Simulation summary

Y6WO12 (R-3), self-trapped hole (STH) by r²SCAN → EST 0.74 eV, energy level above the valence band maximum 1.98 eV, structural distortion energy ΔE_dist 1.24 eV
C4H12CaO10 (P-1), self-trapped hole (STH) by r2SCAN+rVV10 → EST 0.92 eV, energy level above the valence band maximum 2.32 eV, structural distortion energy ΔE_dist 1.40 eV
Pd(NO3)2 (P21/c), self-trapped hole by r2SCAN+rVV10 → EST 0.16 eV, energy level above the valence band maximum 0.74 eV, structural distortion energy ΔE_dist 0.58 eV, hopping barrier 0.07 eV
LaZn3As3 (Pnma), self-trapped hole (STH) by r²SCAN (remark: no self-trapped carrier was found) → EST 0.00 eV